[finite-field PBEsol] otherwise H-terminated Si(110), those unreacted Si-H bonds that were held in place (8 per cell) around the step SiH2Cl2(g) → SiH2Cl* + Cl* (at two bonded surface atoms (bare Si and bare Si)), 1.3 nm² cell (remark: not checked against measurements; the product may have lower forms; each bond is taken as a local mode): combined infrared band strength of their stretches following the step, for polarisation normal to the surface = 35 km/mol
[finite-field PBEsol] hydroxylated α-Al2O3(0001), with 15.3 bridging OH per nm², those unreacted O-H bonds that were held in place (18 per cell) around the step O-H* + SiH2Cl2 → O-SiH2Cl* + HCl, 1.4 nm² cell (remark: not checked against measurements; each bond is taken as a local mode): summed IR stretch intensity (before the step, E ⊥ surface) = 96 km/mol
[finite-field PBEsol] amorphous SiO2 with 4.1 OH/nm², those unreacted O-H bonds that were held in place (1 per cell) around the step O-H* + O-Hf(OH)3* → (O)2Hf(OH)2* + H2O (earlier: HfCl4 binds at O-H and loses Cl as HCl, then H2O replaces the grafted group's Cl with OH, releasing HCl (three times)), 1.5 nm² cell (remark: not checked against measurements; one small patch, and a learned potential made the glass; the product may have lower forms; each bond is taken as a local mode): combined infrared band strength of their stretches following the step, for polarisation normal to the surface = 0.0 km/mol
[finite-field PBEsol] β-Si3N4(0001) functionalized with NH2 at 6.0/nm² and NH at 6.0/nm², those unreacted N-H bonds that were held in place (15 per cell) around the step N-HfCl(NH2)2* + NH3 → N-Hf(NH2)3* + HCl (earlier: HfCl4 binds at N-H and loses Cl as HCl, then NH3 replaces the grafted group's Cl with NH2, releasing HCl (twice)), 1.5 nm² cell (remark: not checked against measurements; the product may have lower forms; each bond is taken as a local mode): combined infrared band strength of their stretches following the step, for polarisation normal to the surface = 148 km/mol
[finite-field PBEsol] OH-covered monoclinic HfO2(-111) (2.3 terminal OH nm⁻², 2.3 bridging OH nm⁻²), those unreacted O-H bonds that were held in place (3 per cell) around the step O-H* + SiMe3(NMe2) → O-SiMe3* + HNMe2, 1.3 nm² cell (remark: not checked against measurements; each bond is taken as a local mode): summed IR stretch intensity (before the step, E ⊥ surface) = 62 km/mol
[finite-field PBEsol] otherwise H-terminated Ge(110), those unreacted Ge-H bonds that were held in place (9 per cell) around the step PH3(g) → PH2* + H* (at two bonded surface atoms (bare Ge and bare Ge)), 1.4 nm² cell (remark: not checked against measurements; another conformer than in r2SCAN+rVV10; each bond is taken as a local mode): summed IR stretch intensity (before the step, E ⊥ surface) = 133 km/mol
[finite-field PBEsol] NH2/H-terminated AlN(10-10) (one NH2 on each surface Al, one H on each surface N), those unreacted N-H bonds that were held in place (4 per cell) around the step N-H* + HfCl4 → N-HfCl3* + HCl, 0.9 nm² cell (remark: not checked against measurements; each bond is taken as a local mode): summed IR stretch intensity (before the step, E ⊥ surface) = 92 km/mol